Crystal & Space group & System & Method & Remark & Result \\
\hline
Hf2ZrN2 & R-3m & - & optB86b-vdW & - & density of states N(E) averaged over approximately EF ± 0.2 eV 0.372 states/eV per atom \\
MgCoGa & I4mm & - & HISS & - & density of states N(E) averaged over approximately EF ± 0.2 eV 0.193 states/eV per atom; degree of spin polarisation around EF -43.52 %; max. atomic spin moment ms 1.779 μB \\
Ti3In & Pmmn & - & DFT (PBEsol) & - & density of states N(E) averaged over approximately EF ± 0.2 eV 0.910 states/eV per atom; relative energy vs. the Pm-3m polymorph -2.34 meV per atom \\
Fe2Mn3Ni & C2/m & - & rVV10 & not the ground state; doubtful & density of states N(E) averaged over approximately EF ± 0.2 eV 1.167 states/eV per atom; degree of spin polarisation around EF 32.43 %; max. atomic spin moment ms 1.197 μB \\
CaAlF6 & Fm-3m & +1.5% uniaxial strain along [111], other dimensions held & vdW-DF3-opt1 & - & density of states N(E) averaged over approximately EF ± 0.2 eV 1.382 states/eV per atom; ΔE vs. the undeformed cell 0.860 meV per atom; uniaxial stress σ (positive in tension) 1.041 GPa \\
Lu2AsBi & R-3m & +2.4% biaxial strain in the (0001) plane & OFR2 & - & density of states N(E) averaged over approximately EF ± 0.2 eV 0.142 states/eV per atom; ΔE vs. the undeformed cell 12.13 meV per atom; average in-plane stress (tensile positive) 2.939 GPa \\
TaW3 & P4/mmm & - & DFT (PBEsol) & - & density of states N(E) averaged over approximately EF ± 0.2 eV 0.365 states/eV per atom; mean carrier speed at the Fermi energy 7.878 10⁵ m/s \\
Mn2CSb & P63/mmc & on the lattice of Nb2CSb & r2SCAN+SOC & - & density of states N(E) averaged over approximately EF ± 0.2 eV 0.735 states/eV per atom; max. atomic spin moment ms 3.700 μB; largest magnitude of the atomic orbital moment μL 0.007 μB \\